Simulation summary

| Crystal | Symmetry | Case | Theory | Result |
|---|---|---|---|---|
| yttrium scandium nitride (YSc₂N₃) | P-3m1 | - | PBEsol | enthalpy of formation -2.24 eV per atom |
| hafnium zirconium selenide (Hf₂Zr₃Se₁₀) | C2/m | -0.75% strain applied along the [010] axis | PET-OMAD-S (machine-learned potential) | E_strained − E_unstrained 0.545 meV per atom; uniaxial stress (+ tensile, − compressive) -1.059 GPa |
| tantalum niobium vanadium nitride (Ta₃Nb₂VN₆) | Pm | -1% (100) biaxial strain | PBE | density of states N(E) averaged over approximately E_F ± 0.4 eV 0.118 states/eV per atom; E_strained − E_unstrained 4.782 meV per atom; mean in-plane stress (negative in compression) -7.111 GPa |
| intermetallic AgCuPt | P3m1 | - | optB88-vdW | V/N 15.2 Å³/atom |
| Na₅YSe₂S₂ | P2₁ | - | LDA | CBM effective mass 0.31 m_e |
| theta-Al₂O₃ | - | strained +1.5% in shear between [010] and [100] | PET-OMAD-S (machine-learned potential) | E_strained − E_unstrained 0.793 meV per atom; shear stress component 1.785 GPa |
| lead magnesium tin sulfide (Pb₃MgSnS₅) | I4mm | +2% (100) biaxial strain | PBEsol | c lattice constant 29.29 Å; calculated density 6.219 g/cc; average nearest-neighbor distance 2.704 Å; d_min(Sn–first shell) 2.633 Å; largest Sn–ligand distance in the first coordination shell 3.275 Å; strain component in the direction normal to (100) -1.390 % |
| rocksalt SnP | Fm-3m | - | PBEsol | bulk modulus K 83 GPa |